Simulation summary

We ran r²SCAN+D3(BJ)-ATM+SOC on WZrSi2 (Imm2) and found that its density of states within about 0.2 eV of the Fermi energy is 0.385 states/eV per atom and its ⟨vF⟩ is 4.924 10⁵ m/s.